DFT results

[LAK on r2SCAN geometries] InAs (space group F-43m) doped with 5.6×10²⁰ cm⁻³ Ca occupying 3.12% of the In sublattice, periodic doping, neutral charge state, lattice vectors held at pristine r2SCAN+rVV10 values, SOC off (remark: not checked against measurements): free-hole-to-acceptor ratio p/N_A = 1
[PBEsol (partly with r2SCAN force constants) + T-matrix] ZnTe (F-43m), vacancy on Zn's site, charge -2 (remark: not checked against measurements; the defect's scattering is probably a little low; a charged defect's resonance can depend on the cell's size; a lower structure may have been missed; this charge state may not be the stable one): f_res,min from the phonon scattering phase shifts, sharp or broad resonance = 2.3 THz